Computed values

[r²SCAN] Zn3K2O4 (C2/c), neutral O vacancy (site 1 of 2), 36-atom cell, from the pure elements: E_form = 4.08 eV